Computed values

Compound; Space group; System; Theory; Surface energy [J/m²]; experimental value
SrCu2GeS4; #154; (01-12) surface plane, S-terminated, with CuS beneath; DFT-r2SCAN; 0.57; -
CaZn2P2; #164; (0001) surface plane, Zn-terminated, with P beneath; DFT-r2SCAN; 0.57; -
BaPd2Se4; #11; (201) surface plane, terminated by 3 Se, with BaPdSe beneath; r²SCAN+rVV10; 0.81; -
ThCr2Si2-type BaNi2As2; -; (001) surface plane, terminated by half a plane of Ba, with As beneath; DFT-r2SCAN; 0.73; -
AgPtTeO6; C2/c; (112) surface, ending in 2 O over 2 O and PtTe; DFT-r2SCAN; 0.92; -
Sm(NH2SO3)3·H2O; #2; (100) surface plane, terminated by half a plane of O, with O beneath; r²SCAN+rVV10; 0.38; -
matlockite-type BaClF; P4/nmm; (001) surface, ending in Cl over Ba; DFT-r2SCAN; 0.24; -
hcp Au; -; (10-10) surface plane, Au-terminated, with Au beneath; DFT-r2SCAN; 0.89; Au (Fm-3m): mean surface energy = 1.39 J/m² (polycrystal)
Cs2ZnBr4; Pnma; (100) surface, ending in Cs over 2 Br, Br, Zn and Cs; r²SCAN+rVV10; 0.29; -
Magnéli phase V5O9; -; (10-1) surface plane, O-terminated, with O, O, O, 2 V and O beneath; DFT-r2SCAN; 1.18; -
BaGdFe2O5; Pmma; (001) surface, ending in half a plane of Ba2O2 over Fe; r²SCAN+U; 1.02; -
NH4NaSO4·2H2O; #19; (101) surface plane, terminated by H (out of H5NaO2), with H (out of HO), N, H, H2O, O (out of HO), H4NaO2 (out of H5NaO2) and O beneath; r²SCAN+rVV10; 0.34; -
CuZn3O(PO4)2; #12; (110) surface plane, O-terminated, with O beneath; DFT-r2SCAN; 0.77; -
Cu2ZnSnTe2Se2; #5; (001) surface plane, terminated by half a plane of Zn, with Te beneath; r²SCAN+rVV10; 0.59; -
Mg2Rh3Te; #164; (10-10) surface plane, MgRh-terminated, with RhTe beneath; DFT-r2SCAN; 1.07; -
PBr7; Pnma; (110) surface, ending in Br over half a plane of Br, Br, P, half a plane of Br, 2 Br and Br; r²SCAN+rVV10; 0.16; -
ThPSe; #129; (101) surface plane, Se-terminated, with P beneath; DFT-r2SCAN; 0.84; -
Ga2S3; #44; (110) surface plane, S-terminated, with Ga beneath; DFT-r2SCAN; 0.45; -
Chevrel-phase YMo6S8; #148; (10-11) surface plane, terminated by half a plane of Y, with S beneath; DFT-r2SCAN; 0.63; -
monoclinic FeNbO4; #13; (011) surface plane, O-terminated, with Fe beneath; r²SCAN+U; 1.09; -
SrAuAl4Ge2; #166; (10-11) surface plane, terminated by half a plane of Sr, with Al beneath; DFT-r2SCAN; 1.05; -
parakeldyshite (Na2ZrSi2O7); -; (001) surface plane, NaO-terminated, with SiO beneath; DFT-r2SCAN; 1.01; -
W2MoCoB3; #63; (001) surface plane, terminated by half a plane of Co, with WB beneath; DFT-r2SCAN; 3.91; -
HgCd2Te2Se; Cmc21; (110) surface, ending in HgCdTeSe over Cd; r²SCAN+rVV10; 0.30; -
Pr2TiO5; #62; (210) surface plane, terminated by 3 O, with 2 O beneath; DFT-r2SCAN; 0.78; -
ZrFeP; Pnma; (001) surface, ending in Fe over P; DFT-r2SCAN; 1.96; -
CaNiGe2; Cmcm; (010) surface, ending in Ge over Ca; DFT-r2SCAN; 1.35; -
MnRh5Al4; #123; (110) surface plane, MnRh5Al4-terminated, with MnRh5Al4 beneath; DFT-r2SCAN; 2.14; -
La2Cu2In; P4/mbm; (201) surface, ending in Cu over La; DFT-r2SCAN; 0.90; -
CuRhSnS4; #74; (011) surface plane, terminated by half a plane of Sn, with Cu beneath; DFT-r2SCAN; 0.57; -
MnNbS5; P21/m; (101) surface, ending in S over S, S and S; r²SCAN+rVV10; 0.36; -
FeCoAl2; #139; (112) surface plane, FeCoAl2-terminated, with FeCoAl2 beneath; DFT-r2SCAN; 2.13; -